[GGA-PBEsol] LiGaC (space group F-43m, cubic) (remark: doubtful: two programs disagree under PBEsol): lowest q = 0 optical phonon frequency ν_opt (minus sign if imaginary) = 436.6 1/cm, mean κ_lat (T = 300 K) = 34.46 W/mK, isotropic average of the lattice thermal conductivity tensor at 300 K in the absence of isotopic disorder = 42.49 W/mK
[r²SCAN] Ga5PAs3Sb (space group R3m, rhombohedral), ε_[11-20] = +1.5%, uniaxial: lowest q = 0 optical phonon frequency ν_opt (minus sign if imaginary) = 40.92 1/cm
[r²SCAN] caesium tribromide (space group P-1, triclinic): lowest q = 0 optical phonon frequency ν_opt (minus sign if imaginary) = 16.23 1/cm
[GGA-PBEsol] B20 ruthenium monosilicide: lowest q = 0 optical phonon frequency ν_opt (minus sign if imaginary) = 163.3 1/cm
[r²SCAN] ScGaN2 (space group Cm, monoclinic), ε_[010] = +1%, uniaxial: lowest q = 0 optical phonon frequency ν_opt (minus sign if imaginary) = 135.7 1/cm
[GGA-PBEsol] Ga2Al4N3As3 (space group Cm, monoclinic), ε_[100] = +0.8%, uniaxial: lowest q = 0 optical phonon frequency ν_opt (minus sign if imaginary) = 47.34 1/cm
[GGA-PBEsol] TiFeCoSi (space group F-43m, cubic), (001) in-plane biaxial strain of +1.5%: lowest q = 0 optical phonon frequency ν_opt (minus sign if imaginary) = 228.9 1/cm
[GGA-PBEsol] YInO3 (space group Pnma), +1.6% biaxial strain in the (010) plane: lowest q = 0 optical phonon frequency ν_opt (minus sign if imaginary) = -66.20 1/cm, orientationally averaged electronic relative permittivity εr,∞ = 4.714, zero-frequency electronic refractive index (directional average) = 2.171